Calculated properties

1. monoclinic Mg2BN2Br (No. 15), at T = 600 K: r2SCAN lattice component of thermal conductivity (κ_l) 2.3 W/m·K, κ_L (isotopically pure) 2.3 W/m·K, κ_L at 100 nm grain size 2.0 W/m·K, thermal diffusivity of the lattice 0.97 mm²/s, isochoric heat capacity per unit volume 2.37 MJ/(m³ K), mode-heat-capacity-weighted average anharmonic linewidth as a percentage of frequency 4.7